First-principles data

| Formula | Symmetry | System | Functional | Result |
|---|---|---|---|---|
| ordered BiI<sub>0.5</sub>Cl<sub>0.5</sub> | C2/m, no. 12 | temperature: 600, bands: hse06, doping: 20 | Boltzmann transport in two models of scattering (r2SCAN's bands fitted to HSE06's, with spin-orbit coupling) | two-signed Seebeck coefficient at 600 K 0 μV/K |
| YOTeI | P4/nmm, no. 129 | - | r2SCAN+rVV10, from the optical spectrum | plasma energy of the free electrons 3.54 eV |
| cesium telluride (Cs<sub>2</sub>Te) | Pnma, no. 62 | - | DFT (r2SCAN) | electron effective mass 0.36 electron masses |
| Pt2Ag3 | P63/mmc | - | r2SCAN+rVV10, from the Fermi surface | mean plasma frequency 6.69 eV |